{"compound": "SnGe5", "space_group": "P3m1", "system": "(11-20) surface, 8.4 Å film, hydrogen-capped", "method": "GGA-PBEsol", "calculated E_gap [eV]": 0.7}
{"compound": "zinc blende ZnO", "method": "GGA-PBE", "calculated E_gap [eV]": 0.6, "experiment": "band gap = 3.27 eV (zinc blende)"}
{"compound": "Co2SrAs2", "space_group": "I4/mmm", "system": "(101) facet, 11.3 Å thick film", "method": "GGA-PBE", "calculated E_gap [eV]": 0.0}
{"compound": "ordered Sn0.75Ge0.25O2", "space_group": "C222", "method": "revTPSS", "calculated E_gap [eV]": 1.4}